1. BaCd2In2 [I4/mmm]: r2SCAN ΔEf -0.43 eV/atom
2. K2LuScS4 [P2/c]: HSE06 ΔEf -1.99 eV/atom
3. AsSeI [P21/c]: r²SCAN+rVV10 ΔEf -0.18 eV/atom
4. In13N3 [P3m1]: r²SCAN+rVV10 ΔEf 0.00 eV/atom
5. RuH3 [Pm-3m]: r2SCAN ΔEf 0.31 eV/atom
6. Ra2YNbO6 [Fm-3m]: r2SCAN ΔEf -3.33 eV/atom
7. Ga(NH2)F2 [Imm2]: HSE06+D3 ΔEf -1.55 eV/atom
8. LuZnAlH [P4/nmm]: r2SCAN ΔEf -0.50 eV/atom
9. Hf2TiIn4 [P4/mbm]: r2SCAN ΔEf -0.12 eV/atom
10. ScRh6Ir [Fm-3m]: r2SCAN ΔEf -0.39 eV/atom
11. CeThO4 [P4/mmm]: r²SCAN+rVV10 ΔEf -4.00 eV/atom
12. Li2MgPb3 [P-3m1]: r2SCAN ΔEf -0.25 eV/atom
13. Ta2CN2 [P-4m2]: r2SCAN ΔEf -0.61 eV/atom
14. MgPb2H [P4/nmm]: r2SCAN ΔEf -0.05 eV/atom
15. LiCa2ScC4 [Immm]: r2SCAN ΔEf -0.18 eV/atom
16. TlAlF4 [P4/mmm]: r²SCAN+rVV10 ΔEf -3.28 eV/atom